Calculated properties

oxygen vacancy in 1:1:2 amorphous In-Ga-Zn oxide (In:Ga:Zn cation ratio), 32 sampled electron trap sites, E$_{F}$ at the CBM by hybrid DFT (HSE06) (remark: a learned potential made the glass; not checked against measurements) => fraction of sites with thermodynamically stable charge state 0 59 %, fraction of sites with thermodynamically stable charge state +2 41 %
O vacancy holding two H in amorphous Ga-Zn oxide (Ga:Zn = 2:1), 8 sampled electron trap sites, E$_{F}$ at the CBM by DD-PBE0 (remark: a learned potential made the glass; not checked against measurements) => fraction of sites with thermodynamically stable charge state 0 100 %
O-site vacancy in a low-density amorphous InGaZnO$_{4}$ model (5.53 g/cm³), 32 sampled electron trap sites, E$_{F}$ at the CBM by DD-PBE0 (remark: a learned potential made the glass; not checked against measurements) => fraction of sites with thermodynamically stable charge state 0 97 %, fraction of sites with thermodynamically stable charge state +2 3 %
oxygen vacancy in 1:3:2 amorphous In-Ga-Zn oxide (In:Ga:Zn cation ratio), 32 sampled electron trap sites, E$_{F}$ at the CBM by HSE06 (relaxed in HSE06) (remark: a learned potential made the glass; not checked against measurements) => fraction of sites with thermodynamically stable charge state 0 88 %, fraction of sites with thermodynamically stable charge state +2 12 %
oxygen vacancy in 1:1:4 amorphous In-Ga-Zn oxide (In:Ga:Zn cation ratio), 24 sampled electron trap sites, E$_{F}$ at the CBM by DD-PBE0 (remark: a learned potential made the glass; not checked against measurements) => fraction of sites with thermodynamically stable charge state 0 83 %, fraction of sites with thermodynamically stable charge state +2 17 %
an O vacancy in amorphous Ga-Zn oxide (Ga:Zn = 5:1), 32 sampled sites that can trap electrons, Fermi level at the conduction band minimum by DFT (r2SCAN) (remark: a learned potential made the glass; not checked against measurements) => fraction of sites with thermodynamically stable charge state 0 78 %, fraction of sites with thermodynamically stable charge state +2 22 %